DFT results

According to WC, orthorhombic perovskite sodium iron trifluoride (001) (8.1 Å film) has a work function of 3.36 eV.